We ran r²SCAN+rVV10 on r²SCAN geometries on cleavage through a sheet of Ge on Si sites in the (111) plane of CoSi2 (Fm-3m) (fluorite-type structure, 2.05 Ge per nm² or 1 per 4 primitive cells of the plane, neutral cell, cut between atomic planes 1.53 Å apart, with Si outermost on both sides) (remark: not checked against measurements) and found that its change in the rigid work of separation per Ge atom (from the pure crystal's) is -0.72 eV, its peak traction (in rigid separation, estimated at r2SCAN's peak opening) is 29.6 GPa and its relative change in the peak traction (from the pure crystal's, estimated at r2SCAN's peak opening) is -6.9 %.